DFT results

Task: estimate the HSE06 hybrid DFT result for La6BiAsO12 in R-3 (remark: doubtful: it includes the strain energy of another functional's geometry).
Answer: energy of mixing from La3BiO6 and La3AsO6 in the R-3 structure -17.27 meV/atom